First-principles data

Formula; Space group; Functional; Bulk modulus B [GPa]
cubic RbLiSO₄ (rubidium lithium sulfate); F4̄3m; MACE-MPA-0 (machine-learned potential); 45
tetragonal CuNi₄Al₅; P4/mmm; DFT (PBEsol); 164
trigonal In₃Al₃Sb₂As₄; P3m1; MACE-MPA-0 (machine-learned potential); 54
tetragonal HfRh₂Pd; P4/mmm; PET-OMAD-S (machine-learned potential); 220
CsLiPdF6; P312; DFT (PBEsol); 25
NbV5; P-3m1; PET-MAD-S 1.6 (machine-learned potential); 134
monoclinic MgPb₂SnSeS₃; Pm; DFT (PBEsol); 60
rhombohedral Zr₃BN; R3̄; DFT (PBEsol); 172
tetragonal CsKMg₂Sb₂; P4mm; DFT (PBEsol); 19
trigonal Sr₃Se₂Te; P3̄m1; DFT (PBEsol); 42
tetragonal Cu₂CaSiS₄; I4̄2m; DFT (PBEsol); 68
tetragonal Ba₅In; P4/mmm; HSE12; 10
trigonal TaRe₂MoP₄; P3m1; PET-OMAD-S (machine-learned potential); 234
trigonal Cs₂PbF₆; P3̄m1; vdW-DF3-opt2; 26
hexagonal HfPtZn₄; P6/mmm; MACE-MPA-0 (machine-learned potential); 126
MgBeZn2S4; R3m; DFT (PBEsol); 75
rhombohedral Ba₂AgP; R3̄m; DFT (PBEsol); 24
rhombohedral LiCa₂AgCl₆; R3; DFT (PBEsol); 34
tetragonal YPd₅Ga; P4/mmm; PET-OMAD-S (machine-learned potential); 138
monoclinic BaPbCdO₂Cl₂; Cm; SevenNet-l3i5 (machine-learned potential); 30
orthorhombic InGaB₂As₄; Amm2; DFT (PBEsol); 87
Ti3Mo2; R-3m; MACE-MPA-0 (machine-learned potential); 148
Ag2CdGeTe4; I-42m; PET-OMAD-S+D3(BJ) (machine-learned potential); 50
orthorhombic LaAuZn₂Al; Imm2; DFT (PBEsol); 90
VWSb4; Cm; PET-OMAD-S (machine-learned potential); 110
Br2ICl; C2/m; DFT (LDA); 17
orthorhombic HfTiTa₆Si₄; Amm2; DFT (PBEsol); 207
tetragonal Cs₂Cd₂F₄BrCl; I4mm; SevenNet-0 (machine-learned potential); 25
trigonal Sc₂GaAl₃N₆; P3m1; PET-MAD-S 1.6 (machine-learned potential); 234
monoclinic MoTiSiGe₃; C2; PET-MAD-S 1.6 (machine-learned potential); 148
NaBO2; I-42d; DFT (PBEsol); 153
Rb3MoO3F3; R3; MACE-MPA-0 (machine-learned potential); 28